Computed values

Calculations on ordered Cd0.375Hg0.625Te (space group Cm) with GAM yield a calculated E_gap (HOMO-LUMO) of 0.000 eV.
Calculations on a Nb-for-Ir substitution in Ca4IrO6 (space group R-3c) (1 out of 4) with B1WC yield a calculated E_gap (HOMO-LUMO) of 0.000 eV, a total spin moment ms of the cell of 2 μ_B and a largest atomic spin magnetic moment of 0.662 μ_B.
With DSH, we obtain for a neutral interstitial H atom in YTl2GaI6 (space group R3) (30-atom host supercell) a calculated E_gap (HOMO-LUMO) of 1.856 eV, a total spin moment ms of the cell of 1 μ_B and a largest atomic spin magnetic moment of 0.329 μ_B.
With revM11, we obtain for a Nb-for-vanadium substitution in Y2VO5 (space group C2/c) (1 out of 4) a calculated E_gap (HOMO-LUMO) of 8.724 eV, a total spin moment ms of the cell of 4 μ_B and a largest atomic spin magnetic moment of 1.821 μ_B.
With HISS, we obtain for Mo substituting for Mg in chalcopyrite MgSiP2 (space group I-42d) (6.25% Mo) a calculated E_gap (HOMO-LUMO) of 1.352 eV.
Calculations on TlSe-type InGaTe2 (space group I4/mcm) with vdW-DF3-opt2 yield a calculated E_gap (HOMO-LUMO) of 0.000 eV.
With HSE06 hybrid DFT, we obtain for a Si-for-In substitution (next to 3 As and 1 Sb) in In3GaAsSb3 (space group R3m) (1 out of 12) a calculated E_gap (HOMO-LUMO) of 0.000 eV.
With r2SCAN meta-GGA, we obtain for a B-for-Ge substitution (site 3 of 5) in SnGe5 (space group P63mc) (1 out of 40) a calculated E_gap (HOMO-LUMO) of 0.000 eV.
Calculations on a Co-for-Hg substitution in zinc blende mercury(II) selenide (with 6.25% cobalt) with HSE06 hybrid DFT (remark: doubtful: the moment doesn't fit the electron count, so bands are partly filled on this k-mesh) yield a calculated E_gap (HOMO-LUMO) of 0.000 eV, a total spin moment ms of the cell of 2.75 μ_B and a largest atomic spin magnetic moment of 2.610 μ_B.
Calculations on O substituting for P (site 1 of 2) in Ga2PAs (space group Cm) (under +2% of biaxial strain in the (010) plane ({110} on the underlying cubic axes), 12.5% O) with r2SCAN meta-GGA yield a calculated E_gap (HOMO-LUMO) of 0.000 eV.
With PBE0, we obtain for a W-for-Mo substitution in TiVMo2O10 (space group P4) (1 out of 4) a calculated E_gap (HOMO-LUMO) of 3.491 eV, a total spin moment ms of the cell of 2 μ_B and a largest atomic spin magnetic moment of 1.009 μ_B.
With HSE06 hybrid DFT, we obtain for a Te-for-As substitution (site 1 of 2) in In3PAsSb (space group Pm) (1 out of 4) a calculated E_gap (HOMO-LUMO) of 0.000 eV.
With DFT (PBEsol), we obtain for neutral antisite Sn on the Ge sublattice (site 3 of 3) in ordered Sn0.0625Ge0.1875Si0.75 (space group Cm) (48-atom host supercell) a calculated E_gap (HOMO-LUMO) of 0.000 eV.
Calculations on a neutral vacant O site in rhombohedral sodium metaniobate (space group R3c) (40-atom host supercell) with HSE06 hybrid DFT yield a calculated E_gap (HOMO-LUMO) of 0.000 eV and a largest atomic spin magnetic moment of 0.127 μ_B.
Calculations on a S-for-Se substitution (site 1 of 2) in Hg7Se2Te5 (space group Cm) (1 out of 6) with r2SCAN meta-GGA yield a calculated E_gap (HOMO-LUMO) of 0.000 eV.
With rev-vdW-DF2, we obtain for ordered In0.8Al0.2N (space group Cm) a calculated E_gap (HOMO-LUMO) of 0.118 eV.